DFT results

crystal; functional; remark; hopping rate per path in the easiest direction at 25 °C [s⁻¹]; hopping rate per path in the easiest direction at 100 °C [s⁻¹]; hopping rate per path in the easiest direction at 250 °C [s⁻¹]; hopping rate per path in the easiest direction at 400 °C [s⁻¹]
adsorbed Ta monomer on the clean (0001) surface of beta-Si₃N₄; transition-state theory on HSE06//r2SCAN+rVV10 with r2SCAN+rVV10's prefactor; "the same calculation in r2SCAN+rVV10 missed its lab check on barriers; the surface is metastable, as it has a lower form"; 5.9e-44; 9.9e-33; 6.2e-20; 7.7e-13